Calculated properties

one HCl molecule on suspended single-layer hexagonal BN with a 10-atom vacancy of two fused hexagonal rings, each of the 8 rim atoms bearing one H, the relaxed defect's two sides differ, and one is called the upper, in its physisorption well on the upper side on the way in / r2SCAN+rVV10 / height of its centre of mass above the sheet's mid-plane 2.55 Å / in-plane distance from the molecule's centre of mass to the defect centre 1.91 angstrom / angle between the line from the molecule's Cl to its H and the normal that points away from the sheet 142 degrees / net molecular charge (Bader) -0.05 e / closest H(molecule)···N(sheet) contact 2.01 angstrom / H-Cl bond length in the molecule 1.302 angstrom